KLiMnAs2O6 (P21)
functional: r2SCAN+U
formation energy: -1.8 eV per atom